Computed values

Ag3In (I4/mmm), (100) surface, 8.3 Å film; optB88-vdW (remark: doubtful: it includes the strain energy of another functional's geometry); γ<sub>surf</sub> 0.99 J m-2
Pb<sub>4</sub>SnS<sub>5</sub> (C2/m), Cl on the S site (next to 5 Pb and 1 Sn), 1 in 15; r²SCAN (remark: doubtful); ΔE<sub>sub</sub> -0.56 eV
Mg2MnI6, sheet; HISS; electron affinity χ 2.63 eV
YAuAl (Pnma), Pt on the Au site, 1 in 8; HSE; DOS near E<sub>F</sub> (about ±0.4 eV) 0.427 states/eV per atom
calcium indate (Cmcm), P on the O site (next to 2 Ca and 3 In), 1 in 16; GGA-PBEsol; net μ<sub>spin</sub> per cell 1 μ_B; largest on-site spin moment 0.364 μ_B
ordered Mg<sub>2</sub>Sn<sub>0.5</sub>Ge<sub>0.5</sub>O<sub>4</sub> (F-43m); r²SCAN; directionally averaged hole effective mass (harmonic mean) 0.907 m0; arithmetic mean of the Voigt and Reuss shear moduli 86.17 GPa; Hill Young's modulus E<sub>H</sub> 220.5 GPa; excess enthalpy over a mechanical mixture of Fd-3m Mg<sub>2</sub>GeO<sub>4</sub> and Fd-3m Mg<sub>2</sub>SnO<sub>4</sub> 12.66 meV atom⁻¹; Poisson's ratio (Voigt–Reuss–Hill average) 0.280; polycrystalline longitudinal elastic wave velocity v<sub>l</sub> 7.790 km s⁻¹
ScInS<sub>3</sub> (P2<sub>1</sub>/m), free-standing 2D crystal, 2 layers; r2SCAN+D3(BJ); calculated direct band gap 2.346 eV
ScInMnSe<sub>3</sub> (Cmcm), Tl on the In site, 1 in 6; GGA-PBEsol (remark: not the ground state); unit cell dimension a 3.867 angstrom; b-axis length 13.52 angstrom; c lattice constant 10.40 angstrom; mean distance between the dopant and its 10 nearest neighbours 3.304 angstrom; relative change in volume per atom 1.143 %
WAlO4 (C2/m), (110) surface, 4.8 Å film; GGA-PBEsol; ionization potential (IP) 5.03 eV
Ta<sub>2</sub>AgCuAl<sub>2</sub> (Pm), W on the Ta site (next to 2 Ag, 7 Al, 3 Cu and 4 Ta), 1 in 12; r²SCAN; ΔE<sub>sub</sub> 0.65 eV
K<sub>2</sub>MgSnTe<sub>4</sub> (I-42m), Ca on the K site, 1 in 8; HSE; calculated widest gap in the density of states around E<sub>F</sub> 1.388 eV; calculated energy gap between occupied and unoccupied states 0.000 eV
CoNi<sub>4</sub>Cu<sub>3</sub> (P3m1), (11-20) surface, 3.7 Å film; r²SCAN (remark: doubtful: it includes the strain energy of another functional's geometry); γ<sub>surf</sub> 2.16 J m-2
ruthenium(IV) oxide (P4<sub>2</sub>/mnm), H on the O site, 1 in 16; MACE-MPA-0 (machine-learned potential); ΔE<sub>sub</sub> 2.77 eV
LaAuZn2 (Cmcm), (001) surface, 13.5 Å film; HSE; vacuum work function 3.82 eV
Sr<sub>2</sub>Hf<sub>3</sub>S<sub>8</sub> (C2/m), O on the S site (site 2 of 3), 1 in 16; HSE; unit cell dimension a 14.14 angstrom; b-axis length 7.453 angstrom; c lattice constant 6.476 angstrom; mean distance between the dopant and its 2 nearest neighbours 1.997 angstrom; relative change in volume per atom -2.249 %
Hf<sub>3</sub>S<sub>4</sub>Se<sub>2</sub> (P31m); rVV10; electron effective mass m* 0.59 m0